Within r2SCAN ΔSCF on r2SCAN+rVV10 geometries, a C atom (bonded to H and 2 C; one of 3 alike) of intact adsorbed pyridine on amorphous HfO2 with 6.7 F atoms/nm² (coverage 0.84 per nm²) (remark: not checked against measurements; one small patch, and a learned potential made the glass; the surface is metastable, as it has a lower form) is found to have a shift in C 1s binding energy relative to C with H and 2 C neighbours in gas-phase pyridine, averaged over 3 such atoms of 0.09 eV, an initial-state part of the C 1s shift (relative to C bonded to H and 2 C in gaseous pyridine, a mean over 3 such atoms) of 1.26 eV and a final-state (screening) part of the C 1s shift (relative to C bonded to H and 2 C in gaseous pyridine, a mean over 3 such atoms) of -1.17 eV.
Within HSE06 ΔSCF on r2SCAN+rVV10 geometries, a C atom (in C2H3O2; bonded to 2 O and C) of reacted acetic acid (split into C2H3O2 (on Al) and H (on O)) on clean α-Al2O3(1-102) surface (coverage 0.82 per nm²) (remark: not checked against measurements; other products may be lower; less sure, as electrons probably drifted into a level that the hole pulls down) is found to have a ΔEB(C 1s) relative to C coordinated by 2 O and one C in AcOH gas of -0.64 eV.